Computed values

compound & space group & case & functional & mean atomic volume [Å3/atom] \\
\hline
orthorhombic Ba3Ti2PbO9 & Amm2 & - & CHGNet 0.3.0 (machine-learned potential) & 14.3 \\
monoclinic Mg4HfSiO8 & C2/m & under uniaxial strain of +1% in the [010] direction & SCAN & 10.6 \\
rhombohedral Hf2Zr2C3N & R3m & under uniaxial strain of +3% in the [0001] direction & PBEsol & 12.5 \\
SnGe2SiO8 & Cmmm & -0.5% uniaxial strain along [100] & LDA & 9.5 \\